Calculated properties

amorphous HfO2 surface with an OH density of 6.7 nm⁻², ethanol adsorbed, lateral cell area: 1.19 nm² by r²SCAN+rVV10 (remark: one patch of a glass that a learned potential made) → shortest distance from the molecule's O to the surface's Hf 2.28 Å, shortest distance from the molecule's H to the surface's O 1.73 Å, elongation of the molecule's most stretched O-H bond on adsorption 4 %, net Bader charge of the adsorbed molecule 0.01 e